We ran PBEsol on S solute at the Ir Σ5(210)[001] STGB (fcc) (GB solute coverage = 1.21 atoms nm⁻²) (remark: the same calculation in r2SCAN missed its lab check) and found that its strongest-binding-site segregation energy, relative to the most stable site in bulk Ir (negative if bound) is -1.91 eV.